{"compound": "gold tin selenide AuSnSe", "space_group": "Pnma, No. 62", "method": "r²SCAN+rVV10", "maximum ρλ over the transport axes [×10⁻¹⁶ Ω m²]": 62.0}
{"compound": "Ac₂Te₂S", "space_group": "Cmc2₁, No. 36", "method": "r²SCAN with spin–orbit coupling", "spin splitting of the valence band [meV]": 10, "valence-band spin-splitting strength α_v [eV Å]": 0.14, "magnitude of the conduction-band spin splitting [meV]": 0.00, "linear spin-splitting coefficient of the conduction band [eV Å]": 0.08}
{"compound": "La-Ni-Ir compound La₂NiIr", "space_group": "Amm2, No. 38", "method": "r2SCAN", "mean Bader effective charge Q_B of La [e]": 1.29, "mean Bader effective charge Q_B of Ni [e]": -0.94, "mean Bader effective charge Q_B of Ir [e]": -1.65}
{"compound": "C₉H₆DyN₃O₇", "space_group": "P1̄, No. 2", "method": "r²SCAN+rVV10", "remark": "4f levels left out", "linear pressure coefficient of E_g [meV/GPa]": 56.0, "theoretical dE_g/d ln V [eV]": -1.40, "theoretical a_V (lowest direct gap) [eV]": -1.03, "bulk modulus B [GPa]": 24.9}
{"compound": "cesium rubidium beryllium oxide Cs₂Rb₄Be₂O₅", "space_group": "C2/m, No. 12", "method": "r2SCAN", "theoretical electronic band gap [eV]": 2.97}
{"compound": "cesium protactinium molybdenum oxide CsPaMoO₆", "space_group": "Imma, No. 74", "method": "r²SCAN with spin–orbit coupling", "bandgap (r2SCAN, SOC included) [eV]": 1.59}
{"compound": "silver manganese indium sulfide AgMn₂InS₄", "space_group": "I4̄2m, No. 121", "method": "HSE06", "theoretical electronic band gap [eV]": 2.64}
{"compound": "strontium cobalt germanide SrCoGe₃", "space_group": "Cmmm, No. 65", "method": "r2SCAN", "D(E_F) [per eV per atom]": 0.47}
{"compound": "Mg-Pd-Ga compound Mg₄PdGa₂", "space_group": "Cmmm, No. 65", "method": "r2SCAN", "ΔH_f [eV/atom]": -0.32}
{"compound": "V-Cu compound V₉Cu", "space_group": "Cmmm, No. 65", "method": "r2SCAN", "unscreened Drude plasma energy [eV]": 5.83, "lowest bare plasma energy over all polarisations [eV]": 3.87, "position of the lowest plasmon resonance [eV]": 10.75, "percentage of solar radiation absorbed by an opaque slab [%]": 35, "visible light transmission (VLT) through a 10 nm film [%]": 21, "width of the photon-energy range with hyperbolic dispersion [eV]": 0.00}
{"compound": "KTlAgCl6", "space_group": "C2", "method": "r²SCAN+rVV10", "ΔH_f [eV/atom]": -1.12}
{"compound": "KVSe2", "space_group": "R-3m", "method": "r2SCAN", "unsigned quadrupole coupling constant (QCC) of V [MHz]": 9.09, "highest-frequency V NQR line [MHz]": 1.95, "electric field gradient (EFG) V_zz at selenium nuclei [×10²¹ V/m²]": -0.97, "quadrupole asymmetry parameter for selenium": 0.00}
{"compound": "V-Pd compound VPd₂", "space_group": "Immm, No. 71", "method": "r2SCAN", "interband part of Im ε(ω) at a photon energy of 0.5 eV": 60, "interband part of Im ε(ω) at a photon energy of 0.75 eV": 55, "interband part of Im ε(ω) at a photon energy of 1 eV": 49, "interband part of Im ε(ω) at a photon energy of 1.25 eV": 40, "interband part of Im ε(ω) at a photon energy of 1.5 eV": 34, "interband part of Im ε(ω) at a photon energy of 2 eV": 33}
{"compound": "barium magnesium gallium germanide BaMg₂GaGe", "space_group": "I4mm, No. 107", "method": "r2SCAN", "average atomic basin volume of barium from Bader analysis [Å³]": 28.2, "average atomic basin volume of magnesium from Bader analysis [Å³]": 8.8, "average atomic basin volume of gallium from Bader analysis [Å³]": 39.4, "average atomic basin volume of germanium from Bader analysis [Å³]": 40.9}
{"compound": "Hf-Pt-Cu compound HfPtCu₄", "space_group": "F4̄3m, No. 216", "method": "r2SCAN", "plasma energy ħω_p [eV]": 2.93, "Fermi velocity v_F (rms) [×10⁵ m/s]": 4.13, "product of electrical resistivity ρ and carrier mean free path λ [×10⁻¹⁶ Ω m²]": 26.9}
{"compound": "calcium gallium silicide Ca₂Ga₃Si", "space_group": "Cm, No. 8", "method": "r2SCAN", "average atomic basin volume of calcium from Bader analysis [Å³]": 14.3, "average atomic basin volume of gallium from Bader analysis [Å³]": 23.3, "average atomic basin volume of silicon from Bader analysis [Å³]": 26.1}